Calculated properties

Crystal & Symmetry & Case & Method & Remark & Result \\
\hline
CeSn & P63/mmc & (10-10) surface, 11.3 Å film & r²SCAN & - & electron work function 2.47 eV \\
F$_2$O$_6$P$_2$Sn & P$\bar{3}$ & two-dimensional (2D) nanosheet, layer number N = 1 & HLE17 & - & electron affinity χ 5.70 eV \\
(100)-oriented Ga$_3$NbTi$_4$ surface & I4/mcm & film thickness 10.1 Å & GGA-PBEsol & - & γ$_{surf}$ 2.29 J m⁻² \\
(11$\bar{2}$0)-oriented AsISr$_2$ surface & R$\bar{3}$m & film thickness 9.1 Å & EV93 & - & electron affinity χ 2.08 eV \\
(110)-oriented AsO$_4$Pd surface & I4$_1$md & film thickness 4.6 Å & r²SCAN & - & density of states within about 0.2 eV of the Fermi energy 0.813 states/eV per atom \\
Zr2Ta3Ir & P63/mmc & neutral Ta vacancy, 36-atom cell & r2SCAN+SOC & - & density of states within about 0.4 eV of the Fermi energy 0.758 states/eV per atom \\
AgI$_6$NaTe & R3 & - & r2SCAN+rVV10 & - & volume per atom 36.9 Å³/atom \\
C$_5$Nb$_2$WZr$_2$ & Cm & neutral point defect V$_{\mathrm{Zr}}$ (site 1 of 2), 30-atom supercell, elemental reference states & HSE & doubtful: it includes the strain energy of another functional's geometry & formation energy E$_f$ 6.96 eV \\